We ran r²SCAN on NaLi₃Np₂Se₆ [C2/m, No. 12] and found that its electron mass 17° off the ab-plane normal is 34 m_0 and its electron effective mass m_e* along the b direction is 41 m_0.

We ran r²SCAN on Zr₂CuAu [Pmma, No. 51] and found that its DOS at E_F is 0.56 per eV per atom.

When Ba₃MgSi₂ [Ibam, No. 72] is calculated with r²SCAN + SOC, the spin-splitting energy ΔE (VB) is 0.00 meV, the linear spin-splitting coefficient for holes is 0.00 eV Å, the conduction-band spin splitting Δ_c is 0.00 meV and the spin-splitting strength α in the conduction band is 0.00 eV Å.

We ran r²SCAN on Cr₃Pd₁₂Cu [P4/mmm, No. 123] and found that its slope of ln(magnetic moment) vs. ln(volume) is 0.58 and its bulk modulus (K) is 170 GPa.

We ran r²SCAN on Y₂Cu₄ZnGe₃ [P4̄m2, No. 115] and found that its average atomic basin volume of yttrium from Bader analysis is 15.6 Å³, its average atomic basin volume of copper from Bader analysis is 15.0 Å³, its average atomic basin volume of zinc from Bader analysis is 15.0 Å³ and its average atomic basin volume of germanium from Bader analysis is 19.7 Å³.

We ran r²SCAN+rVV10 shifted to the HSE06 gap on LiCdTeI [R3m] and found that its calculated absorption edge offset above E_g is 0.02 eV, its photon energy hν at the 10 per micron onset of direct absorption is 2.95 eV, its α at 589 nm (direct transitions only) is 0.00 per μm and its ideal solar conversion efficiency of a 0.5 micron thick PV cell without phonon-assisted absorption is 15.4 %.

We ran r²SCAN on Y₄AsS₂ [C2/m, No. 12] and found that its average Bader charge of Y is 1.44 e, its average Bader charge of As is -2.26 e and its average Bader charge of S is -1.75 e.

When Cs2CuFe3F12 [P-1] is calculated with r²SCAN+U, the net spin moment is 0.17 μB/atom.